DFT results

Compound & System & Functional & Remark & O 1s XPS binding energy shift (initial-state approximation) referenced to the mean of all O sites in the defect-free film [eV] & O 1s binding energy shift in the initial-state approximation, relative to the same atom without the defect [eV] \\
\hline
Ga$_2$O$_3$ in the amorphous state & O atom (bonded to 3 Ga; 2.82 Å from the defect) at an O vacancy holding one H (charge +1; as H on metal; the missing O was bonded to 3 Ga; nearest metals Ga at 1.8 Å, Ga at 2.1 Å, Ga at 2.4 Å, Ga at 3.2 Å and Ga at 3.5 Å) & r2SCAN meta-GGA & not checked against measurements; a learned potential made the glass; without the cell's charged background, about 0.2 eV higher per unit of positive charge; with the core hole its sign may differ & 0.71 & 0.20 \\